HSE06 gives V_O near the interface of SiO<sub>2</sub> on Si<sub>0.5</sub>Ge<sub>0.5</sub>(001), Si<sub>0.5</sub>Ge<sub>0.5</sub> lattice-matched in plane to Si (5.7 Å into the amorphous SiO2 from interface 1, total charge 0, reaction: Si-Si + H2 → Si-H + H-Si) (remark: one path at one site in one model; the reactants have a lower arrangement; not checked against measurements) a forward barrier of 1.71 eV and a reaction energy (final less initial state) of -1.82 eV. r2SCAN+rVV10 gives an intact Si–O bond near the interface of amorphous SiO<sub>2</sub> on a β-Ga<sub>2</sub>O<sub>3</sub>(-201) substrate (1.7 Å into the amorphous SiO2 from interface 1, total charge 0, reaction: Si-O + H2 → Si-H + H-O) (remark: one path at one site in one model; the bonds that change differ from those named; an end point may not be fully relaxed; more than one step, with one saddle converged; the reactants have a lower arrangement; not checked against measurements) a forward barrier of 1.20 eV. r2SCAN gives the •Si≡Si3 defect near the HfO<sub>2</sub>/Si(001) interface (0.6 Å into the Si from interface 1, the upper (001) face of Si against HfO2, total charge 0, reaction: Si-H + H2O → Si-OH + H2) (remark: one path at one site in one model; not checked against measurements) a forward barrier of 1.76 eV, a reverse barrier of 1.59 eV and a reaction energy (final less initial state) of 0.16 eV. HSE06 predicts that a Ge dangling bond (backed by three Si) near the interface of SiO2 on relaxed Si0.75Ge0.25(001) (0.5 Å into the Si0.75Ge0.25 from interface 2, total charge +1, reaction: Ge-H + H on an anion → bare Ge + H2) (remark: one path at one site in one model; may include a change elsewhere in the stack; this method missed its lab check) has a forward barrier of 0.65 eV, a reverse barrier of 0.28 eV and a reaction energy (final less initial state) of 0.38 eV. HSE06 gives a Si dangling bond (backed by two Si and one O) near the interface of Al2O3 on Si(001) (0.6 Å into the Si from interface 2, the lower (001) face of Si against Al2O3, total charge 0, reaction: Si-H + H′2 → Si-H′ + HH′) (remark: one path at one site in one model; this method missed its lab check) a forward barrier of 2.04 eV, a reverse barrier of 2.06 eV and a reaction energy (final less initial state) of -0.02 eV. HISS gives an O vacancy near the interface of amorphous Al2O3 on monolayer MoS2 (2.1 Å into the amorphous Al2O3 from interface 1, total charge +1, reaction: H in the O vacancy → the vacancy + H on a nearby anion) (remark: one path at one site in one model; an end point may not be fully relaxed; may include a change elsewhere in the stack; not checked against measurements) a forward barrier of 2.52 eV, a reverse barrier of 1.68 eV and a reaction energy (final less initial state) of 0.85 eV. HISS gives an N dangling bond (backed by two Si) near the interface of Si3N4 on the polar faces of Al0.25Ga0.75N (4.8 Å into the amorphous Si3N4 from interface 2, the N face, (000-1), of Al0.25Ga0.75N against Si3N4, total charge 0, reaction: N-H + H′2 → N-H′ + HH′) (remark: one path at one site in one model; more than one step, with one saddle converged; HSE06 and r2SCAN have different tops; not checked against measurements) a forward barrier of 1.05 eV and a reverse barrier of 1.05 eV. HSE06 predicts that near-interfacial V_O in a stack of nitrided SiO<sub>2</sub> on the polar basal planes of 4H-SiC (5.6 Å into the amorphous SiO2 from interface 1, the Si face, (0001), of 4H-SiC against nitrided SiO2, total charge 0, reaction: Si-Si + H2O → Si-OH + H-Si) (remark: one path at one site in one model; may include a change elsewhere in the stack; not checked against measurements) has a forward barrier of 1.07 eV, a reverse barrier of 3.37 eV and a reaction energy (final less initial state) of -2.30 eV. RPBE predicts that a Si dangling bond (backed by three Si, a centre of the Pb family) near the interface of structural model 3 of the Si(001)/SiO<sub>2</sub> interface (0.9 Å into the Si from interface 1, total charge 0, reaction: Si-F → bare Si + F in a nearby bond) (remark: one path at one site in one model; more than one step, with one saddle converged; a lower spin state wasn't relaxed; not checked against measurements) has a forward barrier of 3.01 eV and a reverse barrier of 1.16 eV. r2SCAN gives an O vacancy near the interface of amorphous Al2O3 on ZnO(11-20) (2.3 Å into the ZnO from interface 1, total charge 0, reaction: the O vacancy + H2 → 2 H on its cations) (remark: one path at one site in one model; more than one step, with one saddle converged; not checked against measurements) a forward barrier of 0.23 eV and a reverse barrier of 1.37 eV. HISS predicts that a •O=Al2 center near the interface of a-Al<sub>2</sub>O<sub>3</sub> with single-layer WSe<sub>2</sub> (1.3 Å into the amorphous Al2O3 from interface 1, total charge 0, reaction: O-H → bare O + H on a nearby anion) (remark: one path at one site in one model; may include a change elsewhere in the stack; not checked against measurements) has a forward barrier of 0.61 eV, a reverse barrier of 0.51 eV and a reaction energy (final less initial state) of 0.10 eV. HISS predicts that a regular Hf-O bond near the interface of the (100) face of orthorhombic HfO<sub>2</sub> on amorphous SiO<sub>2</sub> (0.6 Å into the orthorhombic HfO2 from interface 1, total charge 0, reaction: Hf-O + HF → Hf-F + H-O) (remark: one path at one site in one model; not checked against measurements) has a forward barrier of 0.31 eV, a reverse barrier of 0.60 eV and a reaction energy (final less initial state) of -0.29 eV.